Calculated properties

Calculations on Ga4P3As (P3m1) (-1% (11-20) biaxial strain) with DFT (PBEsol) (remark: without LO-TO splitting) yield a top zone-centre optical mode of 382 cm^-1. With PBE0, we obtain for Ag2Cu2TiTe4 (I-42m) a frequency of the lowest Γ-point optical mode (negative values denote imaginary frequencies) of 43.66 cm^-1. Calculations on Sr2CuZnO4 (P4/mmm) (+1% (001) biaxial strain) with CHGNet 0.3.0 (machine-learned potential) (remark: without LO-TO splitting) yield a top zone-centre optical mode of 640 cm^-1. With optB86b-vdW, we obtain for Mg2ZnCdHf2O8 (Imm2) (remark: doubtful: it includes the strain energy of another functional's geometry) a formation enthalpy of -2.83 eV per atom.